Mn4Ta2O9 (space group No. 165), (10-12) slab by r²SCAN+U => γ_surf 0.94 J m-2
Ge5Te6 (space group No. 12), (131) slab by r²SCAN+D4 => γ_surf 0.30 J m-2
Cs4O (space group No. 141), (101) slab by r²SCAN+rVV10 => γ_surf 0.06 J m-2
Hf4GaSi (space group P4/mcc), (112) surface by r2SCAN => γ_surf 2.18 J m-2